{"compound": "TiSn3S8", "space_group": "P3m1", "method": "rev-vdW-DF2", "calculated lowest direct bandgap [eV]": 0.624}
{"compound": "ordered Sn₀.₅Ge₀.₅Se₀.₂₅Te₀.₇₅", "space_group": "Pm", "method": "DFT (LDA)", "calculated lowest direct bandgap [eV]": 0.451}
{"compound": "ordered Cd₀.₂Zn₀.₈Se₀.₃S₀.₁Te₀.₆", "space_group": "Pm", "method": "SCAN0", "calculated lowest direct bandgap [eV]": 1.803}
{"compound": "Ta4Rh5P5", "space_group": "I-4", "system": "at 4 GPa", "method": "DFT (r2SCAN)", "calculated lowest direct bandgap [eV]": 1.342}
{"compound": "Ta₂MgS₄", "space_group": "Pnnm", "method": "MN15", "calculated lowest direct bandgap [eV]": 2.895}
{"compound": "Hg₂MgSTe₂", "space_group": "Cm", "system": "at 0.5 GPa", "method": "RS-DDH", "calculated lowest direct bandgap [eV]": 0.800}
{"compound": "HfBa₂Se₄", "space_group": "P2₁/m", "method": "hybrid DFT (HSE06)", "calculated lowest direct bandgap [eV]": 2.999}
{"compound": "RbBeP", "space_group": "P63/mmc", "method": "RS-DDH", "calculated lowest direct bandgap [eV]": 1.794}